According to r2SCAN meta-GGA, SmCdTl (space group P63/mmc) has an elastic constant (C11) of 127 GPa, an elastic constant (C12) of 42.4 GPa, an elastic constant (C13) of 40.5 GPa, an elastic constant (C33) of 74.9 GPa and an elastic constant (C44) of 39.1 GPa.
At the r2SCAN meta-GGA level, Bi2InO6Sr (space group R3) shows an elastic constant (C11) of 172 GPa, an elastic constant (C12) of 126 GPa, an elastic constant (C13) of 88.8 GPa, an elastic constant (C33) of 115 GPa, an elastic constant (C44) of 39.8 GPa and an elastic constant (C14) of -8.9 GPa.